Simulation summary

Experiment gives unstrained Co2MnGa (L21, Fm-3m) a saturation moment per atom of 1.01 μB (spontaneous magnetisation at 4.2 or 5 K).
Task: estimate the TPSS result for Heusler Co2MnGa (Fm-3m) (+2% biaxial strain in the (111) plane, other dimensions held).
Answer: net spin moment 1.04 μB per atom

Task: estimate the HISS result for MoSr2H2 (Fmmm, No. 69).
Answer: net spin moment 1.12 μB per atom

Task: estimate the rev-vdW-DF2 result for ScCu2CrN (P4/mmm, No. 123) (remark: doubtful: a reported test of magnetic order or of stability may not show what is said of it).
Answer: net spin moment 0.18 μB per atom

When Fe3O4 (Fd-3m) is measured, the saturation moment per atom is 0.586 μB (inverse spinel, low temperature).
Task: estimate the WC result for magnetite (iron(II,III) oxide).
Answer: net spin moment 1.75 μB per atom

Q: What does HSEsol give for Pd5FeV2 (I4/mmm, No. 139) (on the lattice of Co2FePd5) (remark: doubtful: the run may have ended in a false, metastable or unconverged electronic or spin state)?
A: The net spin moment is 0.53 μB per atom.

Task: estimate the HSE result for VRbI3 (P6_3/mmc, No. 194) (remark: not the ground state).
Answer: net spin moment 0.60 μB per atom

Q: What does GGA-PBEsol give for Co2ZnMg2O5 (Imm2, No. 44)?
A: The net spin moment is 0.60 μB per atom.

Task: estimate the PBEsol+SOC result for Co2CaO6 (P-31m, No. 162) (on the lattice of CaIr2O6).
Answer: net spin moment 0.44 μB per atom

Task: estimate the mBEEF result for CoNiMn2 (P4/mmm).
Answer: net spin moment 2.30 μB per atom

Task: estimate the HSE result for NiCr4AgS8 (F-43m, No. 216) (remark: doubtful).
Answer: net spin moment 0.65 μB per atom

Q: What does GGA-PBEsol give for MoMn3 (Immm, No. 71) (-1.6% biaxial strain in the (001) plane)?
A: The net spin moment is 0.77 μB per atom.

In the lab, SnMn2 (P63/mmc) shows a saturation moment per atom of 0.9 μB.
Task: estimate the GGA-PBEsol result for SnMn2 (P4/nmm, No. 129) (remark: doubtful).
Answer: net spin moment 0.52 μB per atom